First-principles data

Calculations on Au substituting for Zn in BaZnSn2 [C2/c] (1 in 8) with r2SCAN yield a ΔE_sub of -0.53 eV. With HSE06, we obtain for Si_P in orthorhombic CsGaP [Immm] (1 in 10) (remark: doubtful: it includes the strain energy of another functional's geometry) a ΔE_sub of 2.03 eV. With PBEsol, we obtain for Pb_In in rhombohedral InGa3PAs3 [R3m] (1 in 4) (remark: doubtful) a ΔE_sub of 1.31 eV. Calculations on As_Bi in monoclinic Sc4BiS2 [P2_1/m] (1 in 4) with r2SCAN yield a ΔE_sub of -1.21 eV. With PBEsol, we obtain for Cd_Cu in tetragonal Cu2InFeSe4 [I-42m] (1 in 8) a ΔE_sub of -0.47 eV. With rev-vdW-DF2, we obtain for Pt_Nb (site 2 of 2) in hexagonal niobium diselenide [P6_3/mmc] (1 in 16) (remark: doubtful: it includes the strain energy of another functional's geometry) a ΔE_sub of 2.19 eV. Calculations on Nb_Ta in tetragonal TaIr [I4_1/amd] (1 in 18) with r2SCAN yield a ΔE_sub of 0.14 eV. Calculations on Zn_Pt in tetragonal RuPtNiAl3 [P4mm] (1 in 4) with HSE06 yield a ΔE_sub of 2.33 eV. With SevenNet-0 (machine-learned potential), we obtain for P_N (site 1 of 3) in triclinic Zr7C2N5 [P-1] (1 in 10) a ΔE_sub of 2.20 eV. With MACE-MPA-0 (machine-learned potential), we obtain for W_Ti (14-fold site) in tetragonal Ti2Pt2Cu2InAl [P-4m2] (1 in 8) a ΔE_sub of 2.45 eV. With PBEsol, we obtain for Be substituting for Cu in La2Cu2O5 [Pbam] (1 in 8) a ΔE_sub of -3.27 eV. Calculations on Ta substituting for Hf in HfPtGa [P-62c] (1 in 12) with HSE06 (remark: doubtful: it includes the strain energy of another functional's geometry) yield a ΔE_sub of 1.38 eV. Calculations on Y_Ba (12-fold site) in trigonal Ba3SrNb2O9 [P-3m1] (1 in 9) with BEEF-vdW (remark: doubtful: it includes the strain energy of another functional's geometry) yield a ΔE_sub of 1.51 eV. Calculations on Te_Cl (next to 6 Cs) in orthorhombic Cs3Ag2Cl3Br2 [Fmmm] (1 in 9) with MACE-MPA-0+D3(BJ) (machine-learned potential) yield a ΔE_sub of 3.44 eV. Calculations on Mg_In in cubic AuCu4In [F-43m] (1 in 4) with r2SCAN yield a ΔE_sub of -0.70 eV. Calculations on Zr_Al (6-fold site) in trigonal Pt2Al3 [P-3m1] (1 in 18) with PBEsol yield a ΔE_sub of 1.12 eV. With r2SCAN, we obtain for Zn substituting for Pt (site 3 of 4) in Nb2Pt9Al [P4/mmm] (1 in 18) a ΔE_sub of 1.07 eV. Calculations on Ge_Al in a sheet of MgAl2Se4 (1 in 8) with LDA (remark: doubtful: it includes the strain energy of another functional's geometry) yield a ΔE_sub of 2.19 eV. With PBEsol, we obtain for Mn_Hf in 1T-hafnium disulphide [P-3m1] (1 in 9) (remark: doubtful: it includes the strain energy of another functional's geometry) a ΔE_sub of 3.58 eV. With mBEEF, we obtain for Ta substituting for Y in AlB2-type YB2 [P6/mmm] (1 in 8) a ΔE_sub of -0.35 eV. With PET-OMat-S (machine-learned potential), we obtain for Bi_Hg in zinc-blende mercuric selenide [F-43m] (1 in 16) a ΔE_sub of 0.12 eV. With HSE06, we obtain for Se_P (3-fold site) in hexagonal VNiP [P-62m] (1 in 9) a ΔE_sub of 1.78 eV. With HSE06, we obtain for As substituting for Se in MnNi3Se4 [P-43m] (1 in 16) a ΔE_sub of 0.55 eV. With WC, we obtain for Ga_Ge (site 1 of 3) in monoclinic Ti5Pt3Ni2Ge5 [C2] (1 in 10) (remark: doubtful: it includes the strain energy of another functional's geometry) a ΔE_sub of 0.72 eV.